compound; symmetry; functional; V/N [Å³/atom]
ordered Zr0.8Ti0.2N; No. 87; r2SCAN; 11.6